Within DFT (r2SCAN), OsLa3 (#62) (DFT-r2SCAN optimised structure, c0 < a0 < b0) is found to have a ballistic conductance per area (across the (001) plane) of 0.197 ×10¹⁵ S/m², a ballistic conductance per area (across the (100) plane) of 0.213 ×10¹⁵ S/m², a ballistic conductance per area (across the (010) plane) of 0.245 ×10¹⁵ S/m², a ballistic conductance per area (across the (110) plane) of 0.230 ×10¹⁵ S/m², a ballistic conductance per area (across the (101) plane) of 0.211 ×10¹⁵ S/m² and a ballistic conductance per area (across the (011) plane) of 0.224 ×10¹⁵ S/m².
Within harmonic transition-state theory on r²SCAN+rVV10//rev-vdW-DF2, the surface reaction CH3CCH* → CH3CC* + H* on the Ni-terminated δ-Ni2Si(100) surface (axes b < a < c) (remark: the same calculation in rev-vdW-DF2 missed its lab check on barriers) is found to have a log10 of the forward rate constant in s⁻¹ (200 °C) of 3.5, a log10 of the forward rate constant in s⁻¹ (300 °C) of 5.2, a log10 of the forward rate constant in s⁻¹ (400 °C) of 6.4, a log10 of the backward rate constant in s⁻¹ (300 °C, per site at unit coverages) of 7.2 and a log10 of the reaction probability per collision from the gas (300 °C) of 0.0.
(Zn, Mo)-codoped w-GaN with Zn on 25% and Mo on 8.33% of cation sites (fully relaxed, single Ga32Zn12Mo4N48 SQS) was studied in DFT (PBEsol) (remark: the same calculation in HSE06 missed its lab check), where its calculated band gap (counting any defect levels) equals 0.0 eV.
The etch step (*Si)SiCl3 + HCl(g) → *SiH + SiCl4(g) (HCl breaking the last Si-Si back bond; once the site has reacted with 2 HCl) on Si(111):H with one H per top Si (periodic surface cell, 1.15 nm² in area) was studied in r²SCAN+rVV10 (remark: not checked against measurements; a better way to the gas may need less; other bonds change too; the product probably lies well above its usual form), where its desorption energy of the gaseous product equals 0.33 eV.
Ge on Si's site next to interstitial H in alpha-quartz SiO2 (P3221) (charge 0, spin 1/2, about C1 symmetry, nucleus: O with 1 Si at 1.60 Å and 1 Ge at 1.74 Å, 1.74 Å from the atom with the most spin) was studied in DD-PBE0 on HSE06 geometries (remark: this charge is never the stable one), where its isotropic ¹⁷O hyperfine coupling a equals -87.9 MHz, its axial ¹⁷O hyperfine coupling b (A∥ = a + 2b) equals -15.0 MHz, its quadrupole coupling eQVzz/h of ¹⁷O equals -6.67 MHz and its net spin on the atom (in its Voronoi cell) equals 0.087 electrons.
Within r²SCAN molecular dynamics, one impact of a neutral 30 eV Ar atom on (0001) plane of graphite (normally incident, aimed 0.70 Å from one top-layer C atom and 0.72 Å from another, substrate temperature 0 K, depths relative to the highest substrate atom, negative above it) (remark: one trajectory, not a mean) is found to have a kinetic energy of the slab (at 239.3 fs) of 10.28 eV.
Indium impurity atoms dissolved in TiSi2 (#70) (Δμi ≤ 0 and vacancy E_f ≥ 0 as the only bounds on the rich limits, no limits from other compounds) was studied in PBEsol on r²SCAN geometries (remark: the same calculation in r2SCAN missed its lab check), where its equilibrium activation energy of diffusion by Si vacancies, from its most stable site (Ti-rich) equals 2.47 eV and its equilibrium activation energy of diffusion by Si vacancies, from its most stable site (Si-rich) equals 3.47 eV.
Zr on Ge's site in zinc-blende GeSi (F-43m) (ordered model, neutral, Zr relaxed off the site, 1e20 defects/cm³) was studied in r²SCAN + T-matrix and Boltzmann transport (remark: this method missed its lab check; the real, disordered material conducts heat much less well), where its lattice thermal conductivity at 300 K (with only the defect's mass change) equals 115 W/(m K) and its lattice thermal conductivity at 300 K (with only the defect's force-constant change) equals 44.2 W/(m K).
Within ωB97M-V/SMD//B3LYP-D4, the sixth transition state in the aqueous cleavage of the Si-N bond of SiF3-N(SiH3)2 (a cluster model of silicon nitride) by H2PO4⁻ (3 further explicit waters, etchant at 1 mol/L, associative path; at this point: Si-N breaks) is found to have a Si-N Wiberg bond order (bond to the leaving group) of 0.06, an intrinsic atomic orbital charge on the central Si of 1.99 e and an intrinsic atomic orbital charge on the leaving N of -1.18 e.
Within transition-state theory on r²SCAN+rVV10, the reaction N-H* + MoO2Br2 → N-MoO2Br* + HBr at a full inhibitor layer of acetylacetone (enol) (bound by Hacac + NH2* → C5H7O2* + NH3; 3.4 per nm²) on amorphous Si3N4 film surface with NH2 and NH site densities of 4.3 and 4.3 nm⁻², respectively (A = 1.16 nm², P = 10 Pa) (remark: not checked against measurements; its edge-sharing tetrahedra may be unusually reactive; one patch of a glass that a learned potential made; other bonds change too; the separated products may be too high; the slab has a lower form; with estimated vibrations) is found to have a Arrhenius activation energy of desorption of the gaseous product (400 °C) of 0.61 eV, a log10 of the prefactor of desorption of the gaseous product in s⁻¹ (400 °C) of 15.5 and a log10 of the rate constant of desorption of the gaseous product in s⁻¹ (400 °C) of 10.9.
a free-standing (001) film of 6 cation layers cut from polar orthorhombic (Pca21) HfO2 (polar axis c, bare, faces named by its polarization as cut) was studied in r²SCAN+rVV10 (remark: not checked against measurements; the film left that phase as it relaxed, and what it became depends on the search), where its excess energy per surface area (mean of both faces, relative to the crystal) equals 1.891 J/m², its energy relative to the bulk monoclinic (P21/c) phase equals 560.1 meV per cation and its vacuum level at the polarization's positive face minus that at its negative face equals 0.00 eV.
Within RPBE//rev-vdW-DF2, the surface reaction CH3CHC(O)CCHC(ads) + O(ads) → CH2CHC(O)CCHC(ads) + OH(ads) on Mo(110) is found to have an activation barrier from the separately adsorbed reactants of 1.47 eV.
a silicon dangling bond back-bonded to three silicon atoms near the interface of Al2O3 with Si(001) (0.5 Å into the Si from interface 2, the lower (001) face of Si against Al2O3, total charge 0, reaction: Si• + H2O → Si-OH + H) was studied in r²SCAN+rVV10 (remark: one path at one site in one model; the released atom ends up bonded, not free; not checked against measurements), where its energy of the transition state relative to the neutral dangling bond alone and H2O in the gas equals 0.43 eV.
HfSiTe (#129) (crystal structure from r2SCAN) was studied in LAK (remark: without dispersion, so weakly bound layers or chains may lie too far apart), where its ballistic conductance per area (across the (001) plane) equals 0.0593 ×10¹⁵ S/m², its ballistic conductance per area (across the (100) plane) equals 0.339 ×10¹⁵ S/m², its ballistic conductance per area (across the (110) plane) equals 0.318 ×10¹⁵ S/m², its ballistic conductance per area (across the (101) plane) equals 0.320 ×10¹⁵ S/m² and its ballistic conductance per area (across the (111) plane) equals 0.309 ×10¹⁵ S/m².
Within DFT (r2SCAN), the hcp Ru(0001) / C11b WSi2(110) junction (ordered bottom → top, 3:1 lateral supercell, strained ≤2%, close-packed directions in parallel) (remark: an idealized interface) is found to have a net Bader charge per area of the lower Ru of -3.7 e/nm² and a net Bader charge per area of the upper WSi2 of 3.7 e/nm².
Within r²SCAN-D4/SMD//B3LYP-D4, the aqueous cleavage of the Ge-Si bond of Ge(SiH3)(OH)2-SiH3 (a cluster model of SiGe) by two HF (3 further explicit waters, etchant at 1 mol/L, its parts already together, direct path with no adduct) (remark: this method missed its lab check; in ωB97M-V/SMD it lies below a neighboring minimum, so is no barrier from that side) is found to have a Gibbs energy of the second transition state relative to the separated reactants (2 H transfers, 25 °C) of 127.0 kJ/mol.